| Formula | System | Functional | Remark | Number of contacts per unit area between film Mg and electrode Ti atoms [per nm²] | Minimum Mg(film)–Ti(electrode) interatomic distance d_min [Å] | Mean contact distance between the film's magnesium and the electrode's titanium atoms [Å] |
|---|---|---|---|---|---|---|
| short-circuited Ti(0001)/wurtzite Zn0.67Mg0.33O(0001)/Ti(0001) capacitor | 8 cation planes thick, ordered alloy with zigzag chains of the rarer cation, hcp Ti strained to fit the film, single domain, at the interface that the polarization points away from | r2SCAN+rVV10 | not checked against measurements; an electrode reconstructed; an interface reacted | 11.0 | 3.03 | 3.18 |